DFT results

compound; case; theory; remark; result
amorphous indium-gallium oxide (1:1 In:Ga); O atom (bonded to 2 In and 1 Ga at 1.81 to 2.17 Å) (the lower in coupling of 2 such), defect-free quenched configuration #7; HSE06 on r2SCAN geometries; "such values missed their lab check; a learned potential made the glass"; ¹⁷O quadrupole coupling constant (C_Q) 4.68 MHz
amorphous In-Ga-Zn-O (In:Ga:Zn = 1:3:6); "O atom (bonded to 1 Ga and 2 Zn; 2.85 Å from the defect) at an O vacancy with one H 2.9 Å away (charge -1; as H on metal; the missing O was bonded to 1 Ga and 2 Zn; the metals nearest to the vacant site are Ga at 1.5 Å, Zn at 1.7 Å, Zn at 1.8 Å, Zn at 2.7 Å and Ga at 3.3 Å)"; HSE06 on r2SCAN geometries; "such values missed their lab check; a learned potential made the glass; metals trap two of the electrons, and in HSE06 such forms are almost never as stable as charge +1"; ¹⁷O quadrupole coupling constant (C_Q) 4.39 MHz
amorphous gallium-zinc oxide (1:2 Ga:Zn); O atom (bonded to 2 Ga and 2 Zn at 1.86 to 2.24 Å), defect-free quenched configuration #4; r²SCAN; "such values missed their lab check; a learned potential made the glass"; "¹⁷O quadrupole coupling constant (C_Q) -3.59 MHz; quadrupole asymmetry parameter η 0.22"
amorphous gallium-zinc oxide (5:1 Ga:Zn); "O atom (bonded to 2 Ga and 1 Zn; 3.31 Å from the defect) at interstitial H (charge -1; as H on metal; nearest metals Ga at 1.6 Å, Zn at 1.9 Å, Ga at 3.0 Å, Ga at 3.2 Å and Ga at 3.2 Å)"; r²SCAN; "such values missed their lab check; a learned potential made the glass; usually not the lowest form at this charge"; "¹⁷O quadrupole coupling constant (C_Q) 5.71 MHz; quadrupole asymmetry parameter η 0.15"
amorphous Ga2O3 (a-Ga2O3); "O atom (bonded to 3 Ga; 2.81 Å from the defect) at an O vacancy with one H 3.0 Å away (charge -1; as H on metal; the missing O was bonded to 3 Ga; the metals nearest to the vacant site are Ga at 1.0 Å, Ga at 1.8 Å, Ga at 2.5 Å, Ga at 3.0 Å and Ga at 3.2 Å)"; HSE06 on r2SCAN geometries; "such values missed their lab check; a learned potential made the glass; metals trap two of the electrons; includes a lasting rearrangement of the glass"; ¹⁷O quadrupole coupling constant (C_Q) 7.21 MHz
amorphous In-Ga-Zn-O (In:Ga:Zn = 3:2:1); "O atom (bonded to 2 In and 2 Zn; 2.65 Å from the defect) at an O vacancy (charge +2; the missing O was bonded to 3 In and 1 Zn; nearest metals In at 2.3 Å, In at 2.3 Å, Zn at 2.5 Å, In at 2.5 Å and Ga at 3.4 Å)"; HSE06 on r2SCAN geometries; "such values missed their lab check; a learned potential made the glass; includes a lasting rearrangement of the glass"; ¹⁷O quadrupole coupling constant (C_Q) -2.12 MHz
amorphous In-Ga-Zn-O (In:Ga:Zn = 5:1:3); "O atom (bonded to 3 In and 1 Zn; 2.94 Å from the defect) at an O vacancy (charge +2; the missing O was bonded to 3 In and 1 Zn; nearest metals Zn at 2.2 Å, In at 2.4 Å, In at 2.5 Å, In at 2.6 Å and In at 3.0 Å)"; LAK on r2SCAN geometries; "such values missed their lab check; a learned potential made the glass; the sign means little, as η is near 1"; ¹⁷O quadrupole coupling constant (C_Q) -1.62 MHz
amorphous In-Ga-Zn-O (In:Ga:Zn = 1:1:4); "O atom (bonded to 1 Ga and 3 Zn; to 1 Ga and 2 Zn without the defect; 3.44 Å from the defect) at interstitial H (charge +1; as a hydroxyl; nearest metals Zn at 2.4 Å, Zn at 2.4 Å, Zn at 2.5 Å, Zn at 2.7 Å and In at 2.7 Å)"; r²SCAN; "such values missed their lab check; a learned potential made the glass"; "¹⁷O quadrupole coupling constant (C_Q) 1.64 MHz; quadrupole asymmetry parameter η 0.21"
amorphous Ga-Zn oxide (Ga:Zn = 1:1); "O atom (bonded to 3 Ga and 1 Zn; 2.91 Å from the defect) at an O vacancy (charge 0; the missing O was bonded to 1 Ga and 3 Zn; nearest metals Zn at 1.6 Å, Zn at 1.6 Å, Zn at 1.9 Å, Ga at 2.2 Å and Ga at 3.2 Å)"; HSE06 on r2SCAN geometries; "such values missed their lab check; a learned potential made the glass"; ¹⁷O quadrupole coupling constant (C_Q) 3.07 MHz
amorphous indium-zinc oxide (5:1 In:Zn); O atom (bonded to 3 In at 2.06 to 2.17 Å), defect-free quenched configuration #5; HSE06 on r2SCAN geometries; "such values missed their lab check; a learned potential made the glass"; ¹⁷O quadrupole coupling constant (C_Q) 5.59 MHz
amorphous In-Ga-Zn-O (In:Ga:Zn = 1:3:2); "O atom (bonded to 1 In, 1 Ga and 2 Zn; 2.86 Å from the defect) at an O vacancy (charge +2; the missing O was bonded to 1 In and 2 Ga; nearest metals In at 2.2 Å, Ga at 2.4 Å, Ga at 2.8 Å, Ga at 2.9 Å and Zn at 3.0 Å)"; r²SCAN; "such values missed their lab check; a learned potential made the glass"; "¹⁷O quadrupole coupling constant (C_Q) -2.35 MHz; quadrupole asymmetry parameter η 0.68"
amorphous In-Ga-Zn-O (In:Ga:Zn = 1:2:1); O atom (bonded to 1 In, 1 Ga and 2 Zn at 1.88 to 2.32 Å) (the lower in coupling of 2 such), defect-free quenched configuration #5; HSE06 on r2SCAN geometries; "such values missed their lab check; a learned potential made the glass"; ¹⁷O quadrupole coupling constant (C_Q) -2.85 MHz
amorphous indium-zinc oxide (1:2 In:Zn); "O atom (bonded to 2 In and 2 Zn; 3.63 Å from the defect) at an O vacancy (charge +2; the missing O was bonded to 2 In and 2 Zn; nearest metals Zn at 1.7 Å, In at 2.2 Å, In at 2.3 Å, Zn at 2.9 Å and Zn at 3.2 Å)"; r²SCAN; "such values missed their lab check; a learned potential made the glass; the sign means little, as η is near 1"; "¹⁷O quadrupole coupling constant (C_Q) 1.90 MHz; quadrupole asymmetry parameter η 0.91"
amorphous indium-gallium oxide (1:5 In:Ga); "O atom (bonded to 2 In and 1 Ga; 3.79 Å from the defect) at interstitial H (charge -1; as H on metal; nearest metals Ga at 1.5 Å, Ga at 2.2 Å, Ga at 2.6 Å, Ga at 3.2 Å and Ga at 3.3 Å)"; HSE06 on r2SCAN geometries; "such values missed their lab check; a learned potential made the glass; usually not the lowest form at this charge; the sign means little, as η is near 1"; ¹⁷O quadrupole coupling constant (C_Q) -3.97 MHz
amorphous In-Ga-Zn-O (In:Ga:Zn = 1:4:1); "O atom (bonded to 3 Ga; 2.88 Å from the defect) at an O vacancy (charge +2; the missing O was bonded to 1 In and 2 Ga; nearest metals Ga at 2.6 Å, In at 2.6 Å, Ga at 2.8 Å, Ga at 3.0 Å and Ga at 3.2 Å)"; r²SCAN; "such values missed their lab check; a learned potential made the glass"; "¹⁷O quadrupole coupling constant (C_Q) 4.94 MHz; quadrupole asymmetry parameter η 0.13"
amorphous In-Ga-Zn-O (In:Ga:Zn = 5:1:6); "O atom (bonded to 3 In and 1 Ga; 2.99 Å from the defect) at interstitial H (charge -1; as a hydroxyl; nearest metals Zn at 2.6 Å, In at 2.7 Å, Ga at 2.8 Å, In at 2.9 Å and In at 2.9 Å)"; r²SCAN; "such values missed their lab check; a learned potential made the glass; it may ionize in a larger cell; metals trap two of the electrons, and in HSE06 such forms are almost never as stable as charge +1"; "¹⁷O quadrupole coupling constant (C_Q) -1.77 MHz; quadrupole asymmetry parameter η 0.82"